## Ge<sub>2</sub>SbGaTe<sub>5</sub> (P3m1), (0001) plane strained biaxially by -1.5%
LDA results
⟨σ<sub>∥</sub>⟩ (tension positive): -1.223 GPa

## InGa<sub>3</sub>AlSb<sub>5</sub> (Imm2), (001) biaxial strain, ε<sub>∥</sub> = +2.4%, ε<sub>⊥</sub> = 0
PBE results
⟨σ<sub>∥</sub>⟩ (tension positive): 2.103 GPa

## LaNbO4 (I41/a), -3% biaxial strain in the (001) plane
PBEsol results
⟨σ<sub>∥</sub>⟩ (tension positive): -8.274 GPa

## GeSi<sub>5</sub>N<sub>8</sub> (I-4), (110) plane strained biaxially by +3%
PBE results
⟨σ<sub>∥</sub>⟩ (tension positive): 14.15 GPa

## Mg<sub>2</sub>CdPb (Pmm2), (100) plane strained biaxially by -3%
PBE results
⟨σ<sub>∥</sub>⟩ (tension positive): -0.056 GPa

## BaSrZr<sub>2</sub>O<sub>6</sub> (Amm2), (001) plane strained biaxially by +3.6%
PBEsol results
⟨σ<sub>∥</sub>⟩ (tension positive): 9.636 GPa

## CdZn9 (Amm2), +1.5% biaxial strain in the (001) plane
PBEsol results
⟨σ<sub>∥</sub>⟩ (tension positive): 1.522 GPa

## Cd<sub>2</sub>TiSnO<sub>6</sub> (R3), (0001) plane strained biaxially by +1.6%
r2SCAN results
⟨σ<sub>∥</sub>⟩ (tension positive): 5.131 GPa

## CuSn<sub>4</sub> (Ccce), (010) plane strained biaxially by +3%
r2SCAN results
⟨σ<sub>∥</sub>⟩ (tension positive): 1.857 GPa

## Sn<sub>2</sub>Si<sub>3</sub>Ge<sub>5</sub> (I-4m2), (001) biaxial strain, ε<sub>∥</sub> = +2.4%, ε<sub>⊥</sub> = 0
PBEsol results
⟨σ<sub>∥</sub>⟩ (tension positive): 3.323 GPa

## NiAl<sub>2</sub>In (P2/m), (001) plane strained biaxially by -2.4%
PBE results
⟨σ<sub>∥</sub>⟩ (tension positive): -3.103 GPa

## K<sub>2</sub>HgO<sub>2</sub> (I4/mmm), (110) plane strained biaxially by -1%
PBEsol results
⟨σ<sub>∥</sub>⟩ (tension positive): -0.965 GPa